DFT (r2SCAN) predicts that Co3Pd (P-6m2) has a formation energy of 0.08 eV/atom.

DFT (r2SCAN) predicts that W4Cr5 (I4/mmm) has a formation energy of 0.16 eV/atom.

DFT (r2SCAN) predicts that MnRuRh6 (P4/mmm) has a formation energy of -0.11 eV/atom.

r2SCAN+U gives TlFeAlF6 (C2) a formation energy of -3.00 eV/atom.

r2SCAN+rVV10 predicts that C12H15NO2 (P2_1) has a formation energy of -0.21 eV/atom.

DFT (r2SCAN) gives Y2PdZn16 (R3m) a formation energy of -0.33 eV/atom.

DFT (r2SCAN) predicts that Ta2Rh2Pt (C2/m) has a formation energy of -0.57 eV/atom.

DFT (r2SCAN) gives Mg8Ni2In3 (Cmmm) a formation energy of -0.04 eV/atom.